{"compound": "wurtzite-type BeO with zinc substituted on 25% of the cation sites", "system": "stress-free, one quasi-random Be36Zn12O48 cell", "method": "DFT (LDA)", "remark": "not checked against measurements", "piezoelectric coupling coefficient k_t^2 [%]": 1.7}
{"compound": "wurtzite GaN with Mg on 16.7% of the cation sites and Sn on 16.7% of the cation sites", "system": "stress-free, one quasi-random Ga32Mg8Sn8N48 cell", "method": "DFT (PBEsol)", "remark": "not checked against measurements", "piezoelectric coupling coefficient k_t^2 [%]": 3.3}